Task: estimate the r2SCAN meta-GGA result for copper oxide (Cu$_4$O$_3$) in I$\bar{4}$3d, No. 220.
Answer: magnetization M 0.00 μ_B/atom

Task: estimate the r2SCAN meta-GGA result for the Co-Ni compound Co$_5$Ni in P$\bar{3}$m1, No. 164.
Answer: magnetization M 1.71 μ_B/atom